[r2SCAN+rVV10] tetragonal PbTiO3(100) with a cubic SrF2(110) overlayer: ideal work of separation = 1.38 J/m^2, minimum atom–atom distance between film and substrate = 1.98 angstrom, dipole potential step across the interface = -0.76 eV
[r2SCAN+rVV10] tetragonal BaMoO4(001) with an orthorhombic Sb2S3(100) overlayer: ideal work of separation = 0.29 J/m^2, minimum atom–atom distance between film and substrate = 2.75 angstrom, dipole potential step across the interface = 0.20 eV
[r2SCAN+rVV10] ε-GaSe(0001) with a trigonal Ta2C(0001) overlayer (remark: this method failed a lab check: work of separation): ideal work of separation = 1.79 J/m^2
[r2SCAN+rVV10] cubic ZnS(110) with a cubic PbSe(110) overlayer: ideal work of separation = 0.37 J/m^2, minimum atom–atom distance between film and substrate = 2.50 angstrom, dipole potential step across the interface = -0.92 eV
[r2SCAN+rVV10] Fm-3m NbN(100) on Pnma Ni2Ge(001): ideal work of separation = 2.78 J/m^2, minimum atom–atom distance between film and substrate = 1.91 angstrom, V_CPD = -1.66 eV
[r2SCAN+rVV10] monoclinic MgV2O6(201) with a cubic TiN(100) overlayer (remark: this method failed a lab check: work of separation): ideal work of separation = 1.19 J/m^2
[r2SCAN+rVV10] R-3m BaNiF6(11-20) on Immm Rb2PtS2(011): ideal work of separation = 1.09 J/m^2, minimum atom–atom distance between film and substrate = 2.57 angstrom, dipole potential step across the interface = 4.24 eV
[r2SCAN+rVV10] R-3m Sb2Te2Se(0001) on R-3m GeSb2Te4(0001): ideal work of separation = 0.34 J/m^2, minimum atom–atom distance between film and substrate = 3.91 angstrom, dipole potential step across the interface = 0.04 eV
[r2SCAN+rVV10] hexagonal AlN(10-10) with a tetragonal Ca2ZnN2(110) overlayer: ideal work of separation = 1.36 J/m^2, minimum atom–atom distance between film and substrate = 2.12 angstrom, dipole potential step across the interface = -2.29 eV
[r2SCAN+rVV10] cubic CaF2(111) with a cubic Ti2C(111) overlayer (remark: this method failed a lab check: work of separation): ideal work of separation = 1.30 J/m^2
[r2SCAN+rVV10] cubic FeSi(100) with a cubic Si(100) overlayer: ideal work of separation = 3.12 J/m^2, minimum atom–atom distance between film and substrate = 2.21 angstrom, dipole potential step across the interface = 0.19 eV
[r2SCAN+rVV10] monoclinic ZrTe3(001) with a hexagonal NbSe2(0001) overlayer: ideal work of separation = 0.38 J/m^2, minimum atom–atom distance between film and substrate = 3.70 angstrom, V_CPD = 0.83 eV